DFT (LDA) predicts that V6Mn4CoPd (space group I4/mmm) (remark: doubtful: it includes the strain energy of another functional's geometry) has a ΔH_mix relative to V3Mn2Co (P4/mmm) and V3Mn2Pd (P4/mmm) of 43.65 meV atom⁻¹. DFT-PBEsol gives BaZn2GeGa (space group I4mm) a V/N of 20.9 Å³/atom. r²SCAN+D3(BJ) predicts that BaSc2HfO6 (space group R3) has a ΔEf of -3.68 eV/atom. PBE0-1/3 gives barium aluminum tantalate (space group P4/mmm, No. 123) a calculated lowest direct bandgap of 4.026 eV. CAM-B3LYP gives GePb2Te3 (space group P-3m1) (at 2 GPa) a V/N of 31.7 Å³/atom. HSE12+SOC gives GST-124 (space group R3m, No. 160) a calculated bandgap energy of 0.00 eV. PET-OMat-S (machine-learned potential) gives Al3Ga2PAs4 (space group R3m, No. 160) (remark: without LO-TO splitting) a highest optical phonon frequency at Γ of 424 cm⁻¹. EAM (force field) predicts that CoFeTa4 (space group I422, No. 97) ([110]–[001] shear strain: +4.5%) (remark: without LO-TO splitting) has a highest optical phonon frequency at Γ of 303 cm⁻¹. DFT-PBEsol predicts that PdHfGe (space group Pnma, No. 62) has a modulus of rigidity (Hill average) of 85.51 GPa, an aggregate Young's modulus Y (VRH) of 220.5 GPa, a maximum zone-centre phonon frequency ω_max of the modelled cell of 252.7 cm⁻¹, an isotropic Poisson ratio (VRH) of 0.289, a vL (polycrystal) of 4.891 km/s and a transverse elastic wave velocity in the polycrystal of 2.662 km/s. DFT (LDA) predicts that antiperovskite AlTi3C has a V/N of 13.8 Å³/atom. r²SCAN+rVV10 predicts that AsScSeTe2 (space group R-3m, No. 166) has an effective mass of electrons of 0.11 mₑ. DFT (LDA) predicts that wurtzite AlAs (space group P63mc) (at 1 GPa) has a calculated bandgap energy of 1.63 eV. In the lab, AlAs (F-43m) at ambient pressure shows a band gap of 2.16 eV (298 K). WC gives Cd2GeSiAs4 (space group I-4, No. 82) a V/N of 24.5 Å³/atom. DFT-PBEsol gives In2PdLaSi (space group Imm2, No. 44) a bulk modulus B0 of 88 GPa. DFT-PBEsol predicts that V2W2Si3Ge (space group Pm, No. 6) (in the unit cell of W2Ti2Si3Ge) has an electron-phonon coupling constant λ of 0.482 and an electron MFP at 300 K of 3.825 nm. DFT-r2SCAN predicts that CrHf2N3 (space group Immm, No. 71) has a magnetic moment per atom of 0.43 μB/atom. DFT-r2SCAN predicts that RbMgBi (space group P4/nmm) has a V/N of 36.0 Å³/atom. DFT-PBEsol predicts that V5NbHf2S12 (space group P1, No. 1) has an effective mass of electrons of 0.89 mₑ. HISS predicts that SnAu2MgTe4 (space group I-4, No. 82) (in the unit cell of MgAg2SnTe4) has a calculated bandgap energy of 0.41 eV. DFT (LDA) predicts that RuNi2Cu (space group P-6m2) (-0.5% biaxial strain in the (11-20) plane) has an electronic density of states near the Fermi level (within about 0.2 eV) of 1.045 states/eV per atom and an average Fermi velocity of 3.257 10⁵ m/s. DFT-PBEsol predicts that TiCuP2 (space group P4/nmm, No. 129) has a lowest zone-center optical phonon frequency (negative if imaginary) of 100.5 cm⁻¹, an ab-plane electron-phonon resistivity at 300 K of 17.12 μΩ·cm, a c-axis electron-phonon resistivity at 300 K of 54.68 μΩ·cm, an electron-phonon coupling constant λ of 0.361 and an electron MFP at 300 K of 7.086 nm. DFT-HSE06 gives Al4FeHf3 (space group P4/mmm, No. 123) an electronic density of states near the Fermi level (within about 0.2 eV) of 0.356 states/eV per atom. DFT-PBEsol gives alpha-MgH2 (space group P42/mnm) a ΔEf of -0.21 eV/atom. In experiments on it, the formation enthalpy is -75.3 kJ/mol (298.15 K). DFT (LDA) predicts that LaNi4Ga (space group Cmmm) has an electronic density of states near the Fermi level (within about 0.2 eV) of 0.426 states/eV per atom. SCAN gives RuNb3 (space group Fm-3m, No. 225) (at 15 GPa) a calculated bandgap energy of 0.00 eV. DFT-PBEsol predicts that Pd2Au (space group I4/mmm) (remark: without LO-TO splitting) has a highest optical phonon frequency at Γ of 196 cm⁻¹. DFT-r2SCAN predicts that Al2Si2S3O3 (space group P1, No. 1) (remark: doubtful: the cell and its end members may not have kept one structure) has a ΔH_mix relative to AlSiO3 (P-31m) and AlSiS3 (P-31m) of 119.5 meV atom⁻¹. r²SCANh gives Mo2CaO4 (space group I41/amd, No. 141) a calculated lowest direct bandgap of 2.134 eV and a largest local magnetic moment (spin contribution) of 2.267 μB. PET-OMAD-S+D3(BJ) (machine-learned potential) gives LaLiNI (space group R3m, No. 160) a V/N of 22.3 Å³/atom. DFT (LDA) predicts that AlLa2Mg (space group Fm-3m, No. 225) has a C44 of 45.31 GPa, an isotropic Poisson ratio (VRH) of 0.258, a vL (polycrystal) of 4.053 km/s, a transverse elastic wave velocity in the polycrystal of 2.315 km/s and a Debye temperature from elastic constants of 255.7 K. LDA+SOC predicts that AuPtLa2 (space group R3m, No. 160) has a ΔEf of -0.84 eV/atom. MACE-MPA-0 (machine-learned potential) gives Al2CTe (space group I-42d) a ΔEf of -0.16 eV/atom.